DFT results

Compound & Symmetry & Case & Functional & Remark & Mean outward displacement of first-shell atoms from the defect site [angstrom] & Maximum host-atom displacement [angstrom] \\
\hline
Co2Ni2InSb & P-6m2 & neutral In-on-Co antisite, 36-atom cell & DFT-PBEsol & not the ground state & 0.030 & 0.231 \\
La2Ru3RhGe4 & P-4m2 & neutral La vacancy, 30-atom cell & DFT-r2SCAN & - & -0.009 & 0.046 \\
Ba5RhAu2 & Pbam & neutral Ba vacancy (next to 2 Rh), 32-atom cell & DFT-r2SCAN & - & -0.098 & 0.449 \\
Zr3Nb4N7 & Cm & neutral Zr vacancy (site 3 of 3), 42-atom cell & DFT-r2SCAN & - & 0.066 & 0.249 \\
La$_{2}$Pd$_{3}$CuAl$_{4}$ & P-4m2 & Cu$_{Pd}^{0}$ (5-fold site), 30-atom supercell & DFT-r2SCAN & - & -0.076 & 0.106 \\
Sr2MgPd4Sb3 & P-4m2 & neutral Sb vacancy (5-fold site), 30-atom cell & DFT-r2SCAN & - & 0.273 & 0.384 \\
MgYSc$_{4}$Se$_{8}$ & R3m & V$_{Sc}^{0}$ (4-fold site), 28-atom supercell & DFT-r2SCAN & - & 0.037 & 0.111 \\
W$_{2}$CrSe$_{4}$Te$_{2}$ & P3m1 & V$_{Cr}^{0}$, 36-atom supercell & r2SCAN+rVV10 & doubtful & 0.129 & 0.250 \\